Crystal, Case, Theory, Remark, Initial-state Zn 1s binding-energy shift (relative to its element's mean in the defect-free film) [eV], Initial-state Zn 1s binding-energy shift (relative to the same atom without the defect) [eV]
amorphous InGaZnO4 (cooled at 3 K/ps), "Zn atom (bonded to 4 O; 3.98 Å from the defect) at interstitial H (charge -1; as H on metal; nearest metals In at 1.8 Å, Zn at 1.9 Å, Zn at 2.1 Å, Zn at 2.3 Å and In at 3.2 Å)", r²SCAN, "not checked against measurements; a learned potential made the glass; usually not the lowest form at this charge; includes a lasting rearrangement of the glass; without the cell's charged background, about 0.2 eV higher per unit of positive charge; with the core hole its sign may differ", 0.20, 0.22